| Formula | Symmetry | Method | Result |
|---|---|---|---|
| Hg4TeSe2S | I-42m, tetragonal | r2SCAN+rVV10 | avg. Bader vol. (Hg) 27.4 Å³; avg. Bader vol. (Te) 38.0 Å³; avg. Bader vol. (Se) 30.7 Å³; avg. Bader vol. (S) 26.5 Å³ |
| AlNiSc | Pnma, orthorhombic | DFT-r2SCAN | avg. Bader vol. (Sc) 11.3 Å³; avg. Bader vol. (Ni) 25.0 Å³; avg. Bader vol. (Al) 11.0 Å³ |
| AuPtLa2 | Amm2, orthorhombic | DFT-r2SCAN | avg. Bader vol. (La) 22.6 Å³; avg. Bader vol. (Pt) 30.7 Å³; avg. Bader vol. (Au) 29.9 Å³ |
| Ti6CCl12 | P1, triclinic | r2SCAN+U | avg. Bader vol. (Ti) 9.9 Å³; avg. Bader vol. (C) 15.1 Å³; avg. Bader vol. (Cl) 27.3 Å³ |